First-principles data

Within HISS, N on Si's site next to a vacancy of Si in diamond cubic Si (space group Fd-3m) (net spin 0 μB at charge +1 and 1 μB at charge 0) (remark: such values missed their lab check) is found to have an emission bandwidth at 0 K for hole capture by a center of charge 0 of 0.08 eV.